Formula  Symmetry  Functional  Energy of formation [eV/atom]
tetragonal Lu8AsP3Sb4  I4/mmm, no. 139  r2SCAN  -1.4